We ran r²SCAN on the (01-18) facet of Mn2Fe4GeSi [R-3m] and found that its surface energy γ is 1.91 J m⁻². We ran r²SCAN on NbOsGe [F-43m] and found that its net magnetization is 0.00 μ_B/atom.